First-principles data

Task: estimate the rev-vdW-DF2 result for the reaction AlH(CH3)2* → Al(CH3)2* + H* on Al-terminated θ-CuAl2(001) precovered with 2.2 dmap per nm² (1.83 nm² cell, dmap: 1-dimethylamino-2-propoxide) (remark: the surface itself rearranges).
Answer: Al-H distance in the transition state (breaking bond) 2.30 Å, magnitude of the transition state's imaginary frequency (rigid slab) 130 cm-1, net Bader charge on the adsorbate in the transition state -1.06 e and zero-point correction to the forward barrier -0.08 eV

Q: What does rev-vdW-DF2 give for the reaction AlHF* → AlF* + H* on Pt(111) (remark: the saddle is mainly another motion than the bond's breaking)?
A: The Al-H distance in the transition state (breaking bond) is 1.60 Å, the magnitude of the transition state's imaginary frequency (rigid slab) is 109 cm-1, the net Bader charge on the adsorbate in the transition state is 0.76 e and the zero-point correction to the forward barrier is -0.02 eV.